Q: What does r²SCAN on HSE06 geometries give for zinc at the indium position complexed with aluminum at the indium position in c-indium oxide (charge 0, spin 1/2, on the In site with 6 O at a mean 2.18 Å and the In site with 6 O at a mean 2.19 Å, about C1 symmetry, nucleus: In with 6 O at 2.13 to 2.35 Å, 2.35 Å from the atom with the most spin) (remark: a lower, rearranged state exists; the isotropic part lacks core polarization)?
A: The ¹¹⁵In isotropic hyperfine constant is -40.4 MHz and the ¹¹⁵In dipolar hyperfine coupling T (A∥ = A$_{iso}$ + 2T) is -2.21 MHz.